DFT results

Formula	Space group	System	Functional	Remark	Result
4H-SiC	P63mc	arsenic–carbon complex (AsSi–CSi), 4H polytype, charge +1, C1 symmetry, local vibrational mode: the 4th highest of 6 found about its light atoms, mostly of atoms other than the defect's C, in a phonon gap	DFT (r2SCAN)	its lab check passed, but had no case like this; the defect has a further local mode, which wasn't calculated	¹²C→¹³C isotope shift of the harmonic frequency for the defect's C atom -2.8 cm⁻¹
amorphous Ga-Zn oxide (Ga:Zn = 2:1)	-	Ga atom (bonded to 5 O; 3.70 Å from the defect) at interstitial H (charge -1; as H on metal; nearest metals Zn at 1.6 Å, Zn at 1.7 Å, Zn at 2.4 Å, Zn at 2.8 Å and Ga at 3.5 Å)	DFT (r2SCAN)	such values missed their lab check; a learned potential made the glass; usually not the lowest form at this charge; includes a lasting rearrangement of the glass	⁷¹Ga quadrupole coupling constant (C_Q) -13.4 MHz; quadrupolar asymmetry 0.28
scandium-doped wurtzite GaN (8.33% of cation sites)	-	(0001) film, -3% epitaxial strain, one Ga44Sc4N48 SQS supercell	DFT (LDA)	not checked against measurements	√(C33^D/ρ) 8.30 km s⁻¹
Mo at the (11-21)[1-100] symmetric tilt grain boundary in hcp Ru	-	one solute atom per 0.84 nm²	DFT (r2SCAN)	this method missed its lab check	lowest segregation energy, referenced to a substitutional site in bulk Ru (negative values favour segregation) -0.19 eV
reaction dmap* → CH3N(CH3)CH2C(CH3)O* + H* on Ni/Si-terminated NiSi(010) (axes b < a < c)	-	dmap: 1-dimethylamino-2-propoxide	r2SCAN+rVV10//rev-vdW-DF2	the same calculation in rev-vdW-DF2 missed its lab check; the barrier may be too low, as DFT didn't follow the whole path	energy barrier for the surface reaction from the adsorbed initial state 1.08 eV
an adlayer of atomic F on Pt(111)	-	1.29 nm² cell	rev-vdW-DF2	-	work function at a coverage of 14.8 per nm² 9.25 eV; layer-averaged Bader charge of the adsorbates at a surface density of 14.8 nm⁻² -0.40 e; work function at a coverage of 17.1 per nm² 9.21 eV; layer-averaged Bader charge of the adsorbates at a surface density of 17.1 nm⁻² -0.40 e; work function at a coverage of 17.9 per nm² 9.19 eV; layer-averaged Bader charge of the adsorbates at a surface density of 17.9 nm⁻² -0.40 e
clean amorphous HfO2	-	reaction HfCl4 → HfCl3* + Cl*, 1.19 nm² supercell	rev-vdW-DF2//r2SCAN+rVV10	not checked against measurements; one patch of a glass that a learned potential made; other bonds change too	energy change of reaction from isolated reactants to adsorbed products -3.43 eV
isolated neutral Li–Au diatomic system	-	lowest state found, head-on (180° c.m. scattering), c.m. energies	scalar-relativistic Hartree-Fock	not checked against measurements	distance of closest approach at 1000 eV 0.3585 Å; distance of closest approach at 3000 eV 0.2239 Å
amorphous TiO2 with 4.1 OH per 100 Å² of surface	-	bis(ethylcyclopentadienyl)ruthenium adsorbed on a full inhibitor layer of ethanol (bound by EtOH + OH* → C2H5O* + H2O; 4.1 per nm²), less one molecule per cell,, 1.46 nm² supercell	rev-vdW-DF2//r2SCAN+rVV10	not checked against measurements; one patch of a glass that a learned potential made	molecular ΔE_ads (negative for binding) -0.68 eV
reaction Ru(PhEt)(chd)(g) → Ru(s) + 19/2 C(s) + 9/2 CH4(g)	-	PhEt: ethylbenzene, chd: 1,3-cyclohexadiene	optB88-vdW//rev-vdW-DF2	this method missed its lab check, putting depositions too far uphill	ΔE_rxn (electronic) -5.65 eV; reaction free energy at 200 °C with each gas at 1 bar -8.01 eV; reaction free energy at 300 °C with each gas at 1 bar -8.45 eV; reaction free energy at 400 °C with each gas at 1 bar -8.86 eV
gas-phase reaction RuOF2 → RuF2 + O	-	-	ωB97M-V//PBE0-D3(BJ)	not checked against measurements; a ground state's spin is unsure; spin-orbit coupling is treated only roughly	reaction enthalpy at 298 K 395.2 kJ/mol
amorphous carbon-doped silicon oxide (SiCOH) with a methyl/Si molar ratio of unity (represented by Si22C22O33H66)	-	reaction Si-CH3 + H2 → Si-H + CH4 of one molecule with one Si-CH3 bond, lowest obtained in a survey of bonds of the same type	r2SCAN+rVV10	barely checked against measurements; the glass is a bond-switching model; probably about 0.2 eV too low, to judge by coupled cluster on molecules	ΔE‡ (relative to the separated gas molecule and glass) 2.77 eV